DFT results

At the DFT (PBEsol) level, In2SnSTe2 (space group P3m1) shows a V/N of 27 Å^3/atom.